Calculated properties

[DFT (PBEsol)] hcp Co in P63/mmc: magnetic moment per atom = 1.57 Bohr magnetons per atom; vs lab value: saturation moment per atom = 1.7 μB (hcp)
[vdW-DF-cx] V₂FeCoPd₆Ni₆ in I4̄2m: magnetic moment per atom = 0.52 Bohr magnetons per atom
[DFT (PBEsol)] Mn₃Ge in P6₃/mmc: magnetic moment per atom = 1.10 Bohr magnetons per atom; vs lab value: Mn3Ge (D0_22, I4/mmm): saturation moment per atom = 0.23 μB (298 K, composition Mn3.4Ge)
[DFT (PBE)] Heusler Co₂MnGa in Fm3̄m, (110) face, 8.1 Å film: magnetic moment per atom = 1.22 Bohr magnetons per atom
[revPBE] L12 MnPt3 in Pm-3m, (111) surface, 11.2 Å film: magnetic moment per atom = 1.11 Bohr magnetons per atom
[DFT (PBEsol)] Cs₂MnH₆ in Fm3̄m: magnetic moment per atom = 0.33 Bohr magnetons per atom
[r2SCAN meta-GGA] Ni₄MgMnSn₂ in P4/mmm: magnetic moment per atom = 0.54 Bohr magnetons per atom
[DFT (PBE)] MnZnTe₂ in Pnnm, (001) face, 8.3 Å film: magnetic moment per atom = 1.16 Bohr magnetons per atom
[DFT (PBE)] CoAgCu₂ in P4/mmm: magnetic moment per atom = 0.42 Bohr magnetons per atom
[revPBE] MnCoNi₆ in P4/mmm: magnetic moment per atom = 1.14 Bohr magnetons per atom
[DFT-LDA] NiAs-type CrTe in P63/mmc, (10-10) surface, 7.0 Å film: magnetic moment per atom = 1.83 Bohr magnetons per atom
[DFT (PBEsol)] L10 FePt in P4/mmm, (110) surface, 9.5 Å film: magnetic moment per atom = 1.70 Bohr magnetons per atom